Calculated properties

r2SCAN meta-GGA gives Ba2PdZn7 (P-4m2) a CIE L* of 84, an a* (CIELAB colour) of 2, a CIE 1976 b* coordinate of 4 and a chroma C* of 4.
r2SCAN meta-GGA gives MgPtTaO$_{6}$ (P4$_{2}$nm) an enthalpy of formation of -2.04 eV atom⁻¹.